Calculated properties

| formula | symmetry | case | method | remark | result |
|---|---|---|---|---|---|
| orthorhombic SiSe2 | - | +1.5% biaxial strain in the (001) plane | r2SCAN+D3(BJ) | - | maximum distance from Si to its first-shell neighbors 2.281 angstrom; strain along the (001) plane normal -0.057 % |
| tetragonal ordered Ba0.25Sr0.25Ca0.5Se2 | P422 | on the lattice of BaSrCa2Te8 | PBEsol+D3 | - | effective mass of electrons 0.38 m_0 |
| Ta2Co7 | C2/m | on the lattice of Hf2Co7 | r2SCAN+rVV10 | - | electronic DOS in a window of about ±0.2 eV centered on the Fermi energy 0.948 states/eV per atom; near-E_F spin polarization -44.10 %; highest spin moment of any atom 1.810 μB |
| Magnéli phase W10O29 | - | - | HISS | doubtful: the cell isn't fully relaxed | electronic DOS in a window of about ±0.4 eV centered on the Fermi energy 0.084 states/eV per atom |
| tetragonal PbZrSn2O6 | P4mm | - | G0W0+BSE | - | refractive index at λ = 589 nm from the Bethe–Salpeter equation 2.538 |
| rhombohedral ordered BiInSe1.5Te1.5 | R3m | - | r2SCAN+rVV10 | - | heat of formation -0.4 eV atom⁻¹ |
| orthorhombic Al5Ag3 | Pmmm | - | DFT-r2SCAN | - | a 4.012 angstrom; lattice constant b 4.050 angstrom; lattice parameter c 8.142 angstrom; mass density 5.755 g cm⁻³; average nearest-neighbor distance ⟨d_NN⟩ 2.847 angstrom |
| rhombohedral IrCsS2 | R3m | - | optB88-vdW | - | heat of formation -0.9 eV atom⁻¹ |
| tetragonal NbIr2Ge2 | I4/mmm | - | DFT-r2SCAN | - | electronic DOS in a window of about ±0.2 eV centered on the Fermi energy 0.423 states/eV per atom |
| orthorhombic ordered In0.8Al0.2P0.6As0.4 | Imm2 | - | DFT-PBEsol | - | directionally averaged hole effective mass (harmonic mean) 0.325 m_0; VRH shear modulus G 32.12 GPa; polycrystalline Young's modulus (Hill) 82.79 GPa; VRH Poisson's ratio 0.289; estimated Vickers hardness (empirical correlation) 4.850 GPa |
| Nb6C5P | P-31m | - | DFT-PBEsol | - | heat of formation -0.5 eV atom⁻¹ |
| 2H-BaNiO3 | P63/mmc | +1% biaxial strain in the (11-20) plane | TPSSh | - | calculated band gap 2.5 eV |